We ran r2SCAN+rVV10 on CuGaSiTe4 [I-4] and found that its formation energy ΔEcp relative to the most competing phases is 20 meV/atom and its energy of cohesion is 3.34 eV per atom.
We ran DFT (r2SCAN) on MgAl2SnN4(101) surface [P-42_1c, no. 114] and found that its work function φ is 4.86 eV.
When Nb5Sb9Se20 [P1, no. 1] is calculated with r2SCAN+D4, the V/N is 26.9 A^3/atom.
When GaMoO3 [C2/c, no. 15] is calculated with r2SCAN+U, the calculated min. direct gap is 2.34 eV.
We ran DFT (r2SCAN) on VAuB [Cmcm, no. 63] and found that its magnetic moment per atom is 0.00 μ_B/atom.
When Cs4Bi2O5 [C2/m, no. 12] is calculated with r2SCAN+rVV10, the crystal density is 5.98 g/cm³, the formation energy ΔEcp relative to the most competing phases is 50 meV/atom and the energy of cohesion is 3.52 eV per atom.
When WMoO6 [P2_1/c, no. 14] is calculated with r2SCAN+U, the crystal density is 5.87 g/cm³ and the formation energy ΔEcp relative to the most competing phases is 3 meV/atom.
When HgCd2ZnO4 [Pc, no. 7] is calculated with DFT (r2SCAN), the ΔEf is -1.05 eV per atom.